4H-SiC (space group P63mc), B on Si's site next to Cl on C's site, 4H polytype, charge 0, on the C site with 4 Si at 1.88 to 1.90 Å and the Si site with 4 C at 1.88 to 1.89 Å, atom: B with 3 C at 1.64 to 1.65 Å, part of the defect by PBEsol ΔSCF on r2SCAN geometries (remark: such values missed their lab check, which had only other elements) → B 1s core-level shift with respect to B_Si in the -1 charge state 0.35 eV